Simulation summary

| compound | system | functional | remark | log kb (base 10, backward reaction, s⁻¹) at 250 °C |
|---|---|---|---|---|
| hydroxylated m-ZrO2(-111) with 4.5 bridging OH/nm² | reaction O-H* + RuO4 → O-RuO3(OH)*, A = 1.33 nm², P = 10 Pa | transition-state theory on rev-vdW-DF2//r2SCAN+rVV10 | this method missed its lab check on sticking probabilities; other bonds change too | 6.3 |